Simulation summary

- SrGe2O5 (Pbam, No. 55): HSE06 wavenumber of the strongest Raman band above 50 cm⁻¹ at the HSE06 level 650 1/cm, HSE06-calculated scattering efficiency S of the strongest Raman band above 50 cm⁻¹ 50.0 10⁻⁹ per cm and steradian, HSE06-calculated total Raman efficiency S_tot for shifts above 50 cm⁻¹ without LO lines 164.1 10⁻⁹ per cm and steradian, area of the dominant Raman line normalised to that of the whole spectrum, from the HSE06 hybrid functional 30 %, maximum phonon frequency ω_max at Γ (HSE06, no NAC) 769 1/cm
- InSbSeS2 (R-3m, No. 166): HSE06+D3 wavenumber of the strongest Raman band above 50 cm⁻¹ at the HSE06 level 293 1/cm, HSE06-calculated scattering efficiency S of the strongest Raman band above 50 cm⁻¹ 17926.7 10⁻⁹ per cm and steradian, HSE06-calculated total Raman efficiency S_tot for shifts above 50 cm⁻¹ without LO lines 60005.4 10⁻⁹ per cm and steradian, area of the dominant Raman line normalised to that of the whole spectrum, from the HSE06 hybrid functional 30 %, maximum phonon frequency ω_max at Γ (HSE06, no NAC) 293 1/cm